DFT results

HfZrO$_{4}$ (HZO) in P-1, #2, substitutional Sb on the Hf site (SbHf), alloy with an ordered atomic arrangement
functional: r2SCAN with HSE06 band edges
remark: such peaks were too low in GaN; this method missed its lab check on levels
PL peak position for radiative hole capture by the -1 charge state: 1.93 eV

β-silicon nitride, substitutional Zr on the Si site (ZrSi), charge -1, spin 1/2, about Cs symmetry, nucleus: Si with 4 N at 1.72 to 1.76 Å, 3.58 Å from the atom with the most spin, mean of 2 alike
functional: r2SCAN on HSE06 geometries
remark: the isotropic part lacks core polarization
isotropic HFCC of ²⁹Si: -5.76 MHz
b(²⁹Si) (A∥ = a + 2b): -0.49 MHz

gas-phase reaction C6H5NH2 + cyclo[OSiH2OSiH2OSiH2] → C6H5NHSiH2OSiH2OSiH2OH, second reactant: a molecular model of a siloxane ring of three Si; surface modeled: silica
functional: r2SCAN-D4//ωB97X-D3(BJ)
remark: not checked against measurements
enthalpy of reaction at 298 K: 6.9 kJ/mol

TiN (titanium nitride) in Fm-3m, #225, unsupported 0.85-nm-thick nanosheet with (100) faces, made, number of atomic layers N = 4
functional: PBEsol on rescaled r2SCAN geometries
Fermi-level DOS per atom: 0.600 states/(eV atom)

reaction CH$_{3}$CHF(g) + e⁻ → C$_{2}$H$_{3}$F(g) + H⁻(g), parent molecule: 1-fluoroethyl radical
functional: r2SCAN-D4//ωB97X-D3(BJ)
remark: not checked against measurements
thermodynamic threshold (T = 0 K): 1.05 eV

Hf$_{0.5}$Zr$_{0.5}$O$_{2}$:(La,F) in the polar Pca2₁ phase, 6.25% cation-site La and 3.12% anion-site F, σ = 0, one Hf$_{15}$Zr$_{15}$La$_{2}$O$_{62}$F$_{2}$ SQS supercell, coherent polarization reversal with polar/spacer layer exchange
functional: r2SCAN+rVV10
remark: the band's highest image may be no saddle; another path to the same state is lower
volume per cation site (TS): 36.57 Å³
calculated band gap (at the transition state): 4.94 eV

zinc-blende boron nitride, B self-interstitial (B$_\text{i}$), charge +1, atom: N with 4 B at 1.43 to 1.63 Å, 1.4 Å from the defect
functional: PBEsol ΔSCF on r2SCAN geometries
remark: such values missed their lab check
N 1s core-level shift (CLS) referenced to the ideal bulk crystal: 0.89 eV

corundum (aluminum oxide), substitutional Os on the Al site (OsAl), net magnetization 2 μB (q = +1), 1 μB (q = 0)
functional: DFT-r2SCAN
remark: such barriers missed their lab check, and real ones can be far lower
Marcus barrier for valence-band hole capture by the 0 charge state: 0.83 eV

gas-phase dissociative ionization e⁻ + YCl2(OiPr) → YCl(OiPr) + Cl⁺ + 2 e⁻
functional: PBE0-D3(BJ)//ωB97X-D3(BJ)
remark: not checked against measurements
thermodynamic threshold (T = 0 K): 18.18 eV

gas-phase EI fragmentation GaFI$_{2}$ + e⁻ → [GaI$_{2}$]⁺ + F + 2e⁻
functional: B2GP-PLYP-D3(BJ)//ωB97X-D3(BJ)
remark: not checked against measurements
thermodynamic threshold (T = 0 K): 12.34 eV

gas-phase reaction WO2Br → WOBr + O
functional: RPBE//PBE0-D3(BJ)
remark: not checked against measurements
reaction enthalpy at 298 K: 696.4 kJ/mol

Al-doped polar orthorhombic (Pca2_1) Hf$_{0.5}$Zr$_{0.5}$O$_{2}$ with Al on 6.25% of cation sites, compensating vacancies on 1.56% and uncompensated vacancies on 3.12% of the O sites, zero stress, single Hf$_{15}$Zr$_{15}$Al$_{2}$O$_{61}$ SQS, lowest-energy unconstrained switching path found, 32 f.u. reversed
functional: HSE06 on r2SCAN+rVV10 geometries
remark: the saddle is unconfirmed
calculated band gap (at the transition state): 1.90 eV

4H-SiC(000-1) surface with each topmost C atom terminated by one H atom, etch step (*Si)3CH + HF(g) → (*Si)2CH2 + *SiF (HF breaking the C-Si back bond), 0.98 nm² surface cell
functional: HSE06-D3(BJ)//r2SCAN+rVV10
remark: not checked against measurements; on the hexagonally stacked one of this polytype's two terraces
E$_{ads}$ of the reactant (negative if bound): -0.18 eV

slab model of the orthorhombic Pca21 ZrO$_{2}$ (101) surface (free-standing, 4 cation layers), polar axis along c, 1×2 supercell, 1 O²⁻ transferred from the negative to the positive surface per 74 Å²
functional: one-shot HSE06 on r2SCAN+rVV10 orbitals and geometries
remark: not checked against measurements; it may have no barrier to the lower form; only metastable; the k-mesh can miss a band edge
EA (bulk band edge, positive polar face): 1.99 eV
bulk-based EA of the negatively polarized surface: 2.02 eV

initially bare Ag(111), after adsorbing 20.8 Cl per nm², reaction 1/2 Cl2(g) → Cl(surface), 0.86 nm² cell
functional: RPBE//r2SCAN+rVV10
remark: r2SCAN+rVV10 missed its lab check; a rebuilt layer, which a real surface needn't reach
average ΔE of reaction over the coverage range from zero to the present coverage: -0.81 eV
average reaction energy from 13.9 per nm² to this coverage: -0.59 eV

perovskite cell of 4 SrTiO$_{3}$ units with 1 of its titanium atoms replaced by silicon, P4/m, stress-free
functional: r2SCAN+rVV10
remark: not checked against measurements
average bond length at the Sr sites: 2.703 Å
minimum Sr bond distance d$_{min}$: 2.640 Å
effective co-ordination number of strontium: 11.8
maximum atomic displacement of Sr relative to its ideal position: 0.04 Å
average bond length at the Si sites: 1.829 Å
minimum Si bond distance d$_{min}$: 1.820 Å

Cl_Se in a puckered SnSe single layer without substrate
functional: DFT-HSE06
favored charge state with the Fermi energy at the gap centre: 1 e
upper end of the range of stable charges: 1 e
minimum stable defect charge q$_{min}$: -1 e

clean Mo(110) surface, inhibitor layer of diethyl disulfide (bound by Et2S2 → 2 C2H5S*), 1.54 nm² supercell, coverage of 0.7 molecules/nm²
functional: r2SCAN+rVV10
work function Φ: 3.71 eV

a shorted capacitor of wurtzite Al0.75Y0.25N (0001) between N-ended TaN(111) electrodes, 8 cation planes thick, ordered alloy with zigzag chains of the rarer cation, rock-salt TaN strained to fit the film, abrupt single-domain model
functional: r2SCAN+rVV10
remark: the same calculation in HSE06 missed its lab check; the electrode is strained by up to 7.8%; an electrode reconstructed
electron injection barrier at the electrode from which the polarization points away: 1.02 eV
conduction-band offset from the electrode Fermi level (P toward the interface): 1.33 eV
Φ$_{p}$ (P pointing away from the interface): 2.23 eV
φ$_{Bp}$ at the interface where P points from the film into the electrode: 1.92 eV

Pt(MeCp)Me3 adsorbed on Ru(0001), with a full layer of H in fcc hollows, coverage 0.99 per nm², intact
functional: rev-vdW-DF2
remark: not checked against measurements
ΔE$_{ads}$ (negative means binding): -0.60 eV

clean Cu(111) vs. amorphous SiO$_{2}$ with 4.1 OH/nm², initial uptake of trimethylaluminium after the inhibitor (dimethylamino)trimethylsilane (100 Pa; a full layer wherever it stays), P$_{prec}$ = 10 Pa
functional: transition-state theory on r2SCAN+rVV10 (no better than guessing on published processes)
remark: this method missed its lab check on sticking probabilities; first steps on ideal surfaces, not a film's selectivity; one patch of a glass that a learned potential made; the limits are for a further step that takes 1 s or no time; the slab has a lower form; this approach missed its lab check on selectivity; uptake on Cu(111) may be too high; uptake on SiO2 is rough
lower limit of log10 of the uptake-rate ratio Cu(111)/SiO$_{2}$ at 150 °C: 10.7
lower limit of log10 of the uptake-rate ratio Cu(111)/SiO$_{2}$ at 250 °C: 9.2
upper limit of the log10 uptake-rate ratio Cu(111)/SiO$_{2}$ at 150 °C: 13.3
upper limit of the log10 uptake-rate ratio Cu(111)/SiO$_{2}$ at 250 °C: 12.2

interstitial H in amorphous In-Ga-Zn oxide (In:Ga:Zn = 1:4:1), 174-atom sample no. 2
functional: DFT-r2SCAN
remark: a learned potential made the glass; not checked against measurements
average energy across every O site relative to the most stable form found, +1 charge state: 0.81 eV
σ(E) across all O sites at charge +1: 0.36 eV

non-crystalline In–Ga–Zn oxide with [In]:[Ga]:[Zn] = 5:1:3, In atom (bonded to 6 O at 2.02 to 2.28 Å), quenched, defect-free, sample ID 1
functional: r2SCAN with semicore states
remark: such values missed their lab check, which had only other elements; a learned potential made the glass; the sign means little, as η is near 1
QCC C_Q for In-115: 160 MHz

(benzene)(1,3-cyclohexadiene)ruthenium adsorbed on α-cristobalite SiO2(101) with 4.9 single silanols per nm², coverage 0.61 per nm², intact
functional: rev-vdW-DF2//r2SCAN+rVV10
remark: the same calculation in r2SCAN+rVV10 missed its lab check
ΔE$_{ads}$ (negative means binding): -0.70 eV

Al$_{2}$O$_{3}$-covered Al$_{0.25}$Ga$_{0.75}$N(0001), O atom (bonded to 4 Al at 1.85 to 1.97 Å; 2.2 Å from the defect's centre; 2.6 Å into the amorphous Al2O3 from the interface at the Ga face (0001) of Al0.25Ga0.75N) at an O vacancy (charge 0; 0.8 Å into the amorphous Al2O3 from the interface at the Ga face (0001) of Al0.25Ga0.75N) in a stack
functional: HSE06 ΔSCF
remark: atoms' shifts narrowly missed their lab check; one small model of the interface; the glass has partly ordered
O 1s BE shift (reference: mean peak position inside the amorphous Al$_{2}$O$_{3}$, defect absent): 0.95 eV

gaseous Ta(NtBu)Cl3⁻, doublet, anion of: (tert-butylimido)trichlorotantalum
functional: ωB97X-D3(BJ)
ZPE: 3.525 eV

non-crystalline In–Ga–Zn oxide with [In]:[Ga]:[Zn] = 10:1:1, O atom (neighbours Zn at 2.01 Å (which has 5 O), In at 2.12 Å (5 O), In at 2.19 Å (6 O), In at 2.24 Å (6 O); 2.55 Å from the defect) at an O vacancy holding one H (charge +1; as H on metal; the missing O was bonded to 4 In; nearest metals In at 2.0 Å, In at 2.3 Å, In at 2.6 Å, In at 2.7 Å and Ga at 3.4 Å)
functional: HSE06 ΔSCF on r2SCAN geometries
remark: not checked against measurements; a learned potential made the glass; without the cell's charged background, about 0.2 eV higher per unit of positive charge
ΔBE(O 1s) relative to the O mean in the defect-free film: -0.12 eV

Ga-Zn-O in the amorphous phase (Ga:Zn at. ratio 1:2), O atom (bonded to 4 Zn; 3.01 Å from the defect) at an O vacancy holding one H (charge -1; as H on metal; the missing O was bonded to 4 Zn; nearest metals Zn at 1.6 Å, Zn at 1.8 Å, Zn at 1.9 Å, Zn at 2.1 Å and Zn at 2.9 Å)
functional: LAK on r2SCAN geometries
remark: such values missed their lab check; a learned potential made the glass; it may ionize in a larger cell; metals trap two of the electrons, and in HSE06 such forms are almost never as stable as charge +1
C_Q(¹⁷O): -2.44 MHz

O interstitial in a TiN(001)/amorphous ZrO$_{2}$/TiN(001) stack with 5.2 additional O per nm², depth in electrode 2.3 Å (from interface 1), sheet density 8.6×10¹³ cm⁻²
functional: DFT-r2SCAN
remark: one site in one model; the defect moves or rebonds away from this site; includes a wider rearrangement of the stack; another form of the defect shifts it differently; only its sign was checked against measurements
electron barrier shift (positive for an increase in effective work function): -0.09 eV

amorphous InGaZnO$_{4}$ with a low mass density of 4.75 g cm⁻³, Ga atom (bonded to 4 O; 2.44 Å from the defect) at interstitial H (charge +1; as a hydroxyl; nearest metals Ga at 2.4 Å, In at 2.7 Å, Zn at 2.9 Å, In at 2.9 Å and Zn at 3.2 Å)
functional: HSE06 on r2SCAN geometries
remark: such values missed their lab check; a learned potential made the glass
quadrupole interaction constant C_Q of the ⁷¹Ga nucleus: 27.0 MHz

pre-reaction complex of the gas-phase protolysis MoO$_{2}$Br$_{2}$ + N$_{2}$H$_{4}$ → MoO$_{2}$(NH$_{2}$NH)Br + HBr, singlet spin state
functional: ωB97X-D3(BJ)
separation of the hydrogen and bromine atoms between which the reaction forms a bond: 2.88 Å
MBO(H–Br) for the bond formed during the reaction: 0.00

SiH$_{2}$OCH(CH$_{3}$)$_{2}$ adsorbate on a Si/Ti-terminated (131) slab of C54-type TiSi$_{2}$ (bulk axes a < b < c)
functional: rev-vdW-DF2
minimum adsorbate–surface O–Ti distance: 2.09 Å
minimum Si(ads)-Si(surf) bond distance: 2.52 Å
minimum adsorbate–surface Si–Ti distance: 2.71 Å
minimum adsorbate–surface H–Ti distance: 1.91 Å
internal C-C bond length of the adsorbate: 1.52 Å
C–O bond length in the adsorbate: 1.46 Å